Crystal	Symmetry	Case	Theory	Remark	Result
surface-bound CH4 on aluminum-terminated Ni2Al3(10-11)	-	-	rev-vdW-DF2	-	ΔZPVE on adsorption 0.02 eV; net QTAIM charge on the adsorbate -0.04 e; ΔWF on adsorption, 1.21 nm² per adsorbate -0.07 eV; harmonic ν_max of the adsorbate 3052 cm⁻¹
zirconium(IV) carbide	Fm-3m	Ti_Zr, element-rich limits at μi = μi(pure element) or where a vacancy formation energy reaches zero, other compounds neglected	RPBE on r2SCAN geometries	not checked against measurements	dissolution energy of Ti from bulk Ti (Zr-rich) -0.38 eV; dissolution energy of Ti from bulk Ti (C-rich) -1.26 eV
CH3CH2I(ad) → CH2CH2I(ad) + H(ad) on Mo(110) with toluene precoverage 1.1 nm⁻²	-	in-plane cell area 1.75 nm²	harmonic transition-state theory on RPBE//rev-vdW-DF2	an adsorbed state may be short-lived; the path may rise further; only an estimate, as no saddle converged; further bonds break past the saddle	lg(k_rev/s⁻¹) at 300 °C, site-normalised, unit coverages 12.6
amorphous Ta2O5 with 4.7 OH/nm²	-	reaction O-Zr(NMe2)3* + H2O → O-Zr(NMe2)2(OH)* + HNMe2 (co-reactant's ligand exchange; following O-H* + Zr(NMe2)4 → O-Zr(NMe2)3* + HNMe2; the grafted Zr is bonded to two O and one OH of the surface), A = 1.27 nm² per surface cell	r2SCAN+rVV10	one patch of a glass that a learned potential made; other bonds change too; the reference surface relaxed to a lower form; the starting fragment isn't quite the equation's	ZPE correction to the reaction energy, separated reactants → separated products 0.09 eV
ZB gallium monoarsenide	-	Pt_Ga	HSE	unreliable, as a larger cell changes the relaxation energy greatly	relaxation energy for hole capture in charge state -1 0.19 eV
O in-diffusion saddle point for the Si termination of NbSi2(10-12)	-	the least strongly bound of 9.8 O/nm² adsorbed atoms (10 per cell), the others staying on the surface, on the path between its preferred site in the top 2.15 Å and its preferred site 2.15 to 4.3 Å below the surface	rev-vdW-DF2	the layer reconstructs the surface, and other reconstructions may be lower	maximum host displacement Δr_max due to all O atoms in the cell 1.30 Å; host deformation energy E_def (per cell, all O atoms combined) 5.38 eV
polar o-Hf0.5Zr0.5O2 with 3.12% of the cations replaced by Sr and 1.56% of the O sites left vacant as compensation	-	+2% biaxially strained (001) film, disorder represented by a single Zr16Hf15SrO63 SQS, concerted polarization flip, polar and spacer layers exchanging roles	r2SCAN+rVV10	-	average displacement of the anions with respect to the cations 0.491 Å; effective anion charge averaged over the switching path -1.88 e
rutile TiO2	P42/mnm	Ni on Ti's site, net spin 1 μB at charge -1 and 2 μB at charge -2	HISS	depends on the cell's size; the host also self-traps holes; such values missed their lab check	vertical optical transition energy for hole ionization at q = -1 2.45 eV
zinc-blende cadmium(II) telluride	-	V_Cd, total magnetic moment 0 μB for q = 0 and 1 μB for q = -1	HSE	one charge is never the lowest (negative U)	E(0/-) - E_VBM 0.65 eV; E_CBM - E(0/-) 0.87 eV
V_Si near the interface of HfO2-capped SiO2 on Si(110)	-	4.4 Å into the Si from interface 4, the lower (110) face of Si against SiO2, at a site bonded to 4 Si	r²SCAN	one site in one model; one charge is only metastable; the same calculation in HSE06 missed its lab check	thermodynamic transition level ε(-1/-2) relative to the Si valence band maximum 0.83 eV
amorphous In-Zn oxide (In:Zn = 1:1)	-	O atom (bonded to 1 In and 2 Zn; 3.36 Å from the defect) at an O vacancy (charge 0; the missing O was bonded to 1 In and 2 Zn; nearest metals Zn at 1.4 Å, Zn at 1.7 Å, In at 1.9 Å, Zn at 3.4 Å and Zn at 3.5 Å)	HSE06 on r2SCAN geometries	such values missed their lab check; a learned potential made the glass	¹⁷O quadrupole coupling constant (C_Q) 4.60 MHz
bare Al(100) following sulfur adsorption, 0.8 × 10¹⁴ cm⁻² S added	-	surface area of 1.27 nm² per cell	r2SCAN+rVV10	from a provisional projection	initial mean ICOHP of intact Al–Al backbonds, surface Al later bonded to 1 added S -2.06 eV; ICOHP_avg,after of retained Al–Al back bonds for surface Al coordinated by 1 added S -1.69 eV
one H sitting in an O vacancy of amorphous In-Si oxide having In:Si = 5:1	-	mean across sites	HISS	a learned potential made the glass; not checked against measurements; leaves out levels buried in the valence band, so may be too shallow; some of its traps are shallow in r2SCAN, and may ionise in a larger cell	EKS − E_CBM for the filled defect level, q = -1 -1.11 eV
gas-phase protolysis Ti(N(CH3)2)3Cp + N2H4 → Ti(N(CH3)2)3(NH2NH) + CpH	-	-	r2SCAN-D4//ωB97X-D3(BJ)	the same calculation in ωB97M-V missed its lab check on transition metals' reaction enthalpies	H(products) − H(reactants) at 298 K 39.0 kJ/mol
α-aluminum(III) oxide	-	H_i-Zn_Al, total magnetic moment 1 μB for q = -1 and 0 μB for q = -2	r²SCAN	one charge is never the lowest (negative U); the pair isn't bound at some charges; such values missed their lab check	free-to-bound emission linewidth at 0 K (hole capture in charge state -2) 0.74 eV
otherwise clean Si(001)-2×1	-	reaction Br* + H* → HBr(g) (recombinative desorption) at facing atoms of two dimer rows (Si-Br and Ge-H), 2.36 nm² cell	HSE06-D3(BJ)//r2SCAN+rVV10	its k-points omit Γ, so the gap may be too wide	calculated energy gap of the unreacted thin slab including surface states 0.92 eV; top of the slab's occupied states referenced to vacuum before the step -5.40 eV; slab LUMO energy relative to vacuum before the reaction step -4.48 eV
single B atom adsorbed on Pt(111)	-	-	RPBE	not checked against measurements	Ead, free-atom reference (negative for exothermic adsorption) -6.339 eV
amorphous In-Ga mixed oxide with a molar In-to-Ga ratio of 3:1	-	O atom (bonded to 4 In; 3.24 Å from the defect) at an O vacancy holding one H (charge -1; as H on metal; the missing O was bonded to 3 In and 1 Ga; nearest metals Ga at 1.7 Å, In at 1.9 Å, In at 2.4 Å, In at 2.5 Å and In at 3.6 Å)	r²SCAN	such values missed their lab check; a learned potential made the glass; it may ionize in a larger cell; metals trap two of the electrons, and in HSE06 such forms are almost never as stable as charge +1	¹⁷O quadrupole coupling constant (C_Q) -2.16 MHz; EFG asymmetry parameter η 0.80
rhombohedral lanthanum aluminium oxide	R-3c	Ag_Al	r2SCAN with HSE06 band edges	-	max. stable charge state q 2 e; minimum stable charge q_min -2 e
reactant complex of the gas-phase abstraction Ru(MeCp)2 + O → Ru(cyclo[C(CH2)CHCHCHCH])(MeCp) + OH	-	2S+1 = 3	r2SCAN-D4//ωB97X-D3(BJ)	not checked against measurements	enthalpy minus the summed enthalpies of the isolated reactants, all at 298 K -72.8 kJ/mol
gaseous ZrH4	-	name: zirconium tetrahydride	ωB97M-V//ωB97X-D3(BJ)	-	adiabatic electron affinity (EA_a) 0.99 eV
aqueous conversion of [Mn(H2PO4)(H2O)5]²⁺ (octahedral, quintet, ligand bound by 1 phosphoryl O, protonated at phosphoryl O ×2) to [Mn(H3PO4)(OH)(H2O)4]²⁺ (octahedral, quintet, ligand bound by 1 phosphoryl O, protonated at phosphoryl O ×3)	-	balanced by liquid water; ligand, in any protonation state: phosphate	LC-ωPBE-D3(BJ)/SMD//B3LYP-D4 with no outer waters	not checked against measurements	standard Gibbs energy change at 25 °C 2.0 kJ/mol
Al2SbAs	P-4m2	Na on Al's site, an ordered alloy	DD-RSH-CAM	a further charge may be stable	max. stable charge state q 0.00 e; minimum stable charge q_min -2 e
gas-phase dissociative electron attachment e⁻ + MgCp(vinyl) → Mg(vinyl)⁻ + Cp	-	-	B2GP-PLYP-D3(BJ)//ωB97X-D3(BJ)	not checked against measurements	thermochemical threshold at 0 K 2.74 eV
initially bare β-Si3N4(10-10), after replacing 3.0 N per nm² by 3 Br each	-	1.32 nm² cell	r2SCAN+rVV10	a rebuilt layer, which a real surface needn't reach; this coverage is unstable against its neighbours, or a lower structure was missed	average Bader charge before modification on lifted surface Si bonded to 1 added Br 3.16 e; mean Bader charge on the modified surface, lifted Si bonded to 1 added Br 3.08 e; initial mean length of the Si–N back bonds that survive modification, for surface Si that ends up lifted and bonded to 1 added Br 1.672 Å; d_avg of uncleaved silicon–nitrogen back bonds once the surface is modified (lifted surface Si carrying 1 added Br) 1.753 Å
third transition state along the aqueous HF2⁻ etching pathway of silicon, modeled as Si-Si bond cleavage in the SiF3-SiH2OH cluster	-	3 further explicit waters, etchant at 1 mol/L, associative path; at this point: Si-Si breaks	B3LYP-D4/C-PCM	-	Si–Si_LG distance (LG: leaving group) 3.777 Å; magnitude of the imaginary frequency ν‡ 63 cm⁻¹
InSb (F-43m) with Ge on 1.56% of the In sites (2.3×10²⁰ cm⁻³)	-	periodic array of neutral dopants, at the undoped r2SCAN+rVV10 lattice, no spin-orbit coupling	r²SCAN	not checked against measurements; its carriers are neither clearly free nor bound	relative conduction band velocity at EF assuming one electron per dopant (doped over undoped, with the dopant-array band-folding correction) 1.01; unfolded conduction-band spectral weight at the Fermi level expected for one electron per dopant 94 %; Ge character of the conduction band at the Fermi level corresponding to one electron per dopant 2.0 %; host CB weight on the substitution site before doping (at EF for one electron per dopant) 0.8 %
HI* → H* + I* step on Si-terminated CoSi2(111) carrying a preadsorbed iodine density of 7.2 per nm²	-	in-plane cell area 1.12 nm²	harmonic transition-state theory on RPBE//rev-vdW-DF2	the reactant is unbound in this method, so this means little	log10 of the forward rate coefficient in s⁻¹ at 200 °C 10.8; log10 of the forward rate coefficient in s⁻¹ at 300 °C 11.1; log10 of the forward rate coefficient in s⁻¹ at 400 °C 11.4
gaseous SnCl3(NMe2)	-	name: trichloro(dimethylamido)tin	G0W0@ωB97X-D3(BJ)//ωB97X-D3(BJ)	not checked against measurements	binding energy of occupied level 14 counted down from the HOMO, degenerate levels counted once 20.8 eV; binding energy of occupied level 15 counted down from the HOMO, degenerate levels counted once 23.5 eV; binding energy of occupied level 16 counted down from the HOMO, degenerate levels counted once 25.0 eV; binding energy of occupied level 17 counted down from the HOMO, degenerate levels counted once 25.7 eV; binding energy of occupied level 18 counted down from the HOMO, degenerate levels counted once 28.1 eV
gaseous AlH3(OH2)	-	name: aquatrihydridoaluminium	G0W0@ωB97X-D3(BJ)//ωB97X-D3(BJ)	not checked against measurements	binding energy of occupied level 2 counted down from the HOMO, degenerate levels counted once 13.2 eV; binding energy of occupied level 3 counted down from the HOMO, degenerate levels counted once 15.7 eV; binding energy of occupied level 4 counted down from the HOMO, degenerate levels counted once 18.2 eV; binding energy of occupied level 5 counted down from the HOMO, degenerate levels counted once 21.4 eV; binding energy of occupied level 6 counted down from the HOMO, degenerate levels counted once 35.0 eV
amorphous In-Zn mixed oxide with a molar In-to-Zn ratio of 1:5	-	O atom (bonded to 4 Zn; 3.13 Å from the defect) at an O vacancy (charge +2; the missing O was bonded to 1 In and 2 Zn; nearest metals In at 2.1 Å, Zn at 2.3 Å, Zn at 2.4 Å, Zn at 3.1 Å and Zn at 3.1 Å)	HSE06 on r2SCAN geometries	such values missed their lab check; a learned potential made the glass	¹⁷O quadrupole coupling constant (C_Q) -3.09 MHz
the aqueous cleavage of the Si-Ge bond of Si(OH)2F-GeH3 (a cluster model of SiGe) by HF	-	3 further explicit waters, etchant at 1 mol/L, associative path	r2SCAN-D4/SMD//B3LYP-D4	this method missed its lab check; the change with temperature is unreliable; ωB97M-V's barriers for Ge and SiGe are far above those from measured etch rates	log10(k_Eyring/s⁻¹) per bond at 80 °C with 1 mol/L etchant 3.3